DFT results

orthorhombic CuPd2Te2 (Ibam) by r2SCAN -> wavelength of the reflectance dip 440 nm, reflectance at the local minimum of the reflection spectrum 40 %